We ran GGA-PBEsol on V(Zn)^× (site 1 of 2) in MgZn2Te3 [Cmc21, no. 36] (relative to the pure elements, supercell of 24 atoms) (remark: doubtful: it relaxed to a cell whose proportions differ from the given one's by over 8%) and found that its defect formation enthalpy ΔH_f is 2.44 eV.

We ran LDA on Si(Ge)^× (site 5 of 12) in Ge3Si [Cm, no. 8] (Si-rich limit, 64-atom supercell) (remark: doubtful: it includes the strain energy of another functional's geometry) and found that its defect formation enthalpy ΔH_f is 0.09 eV.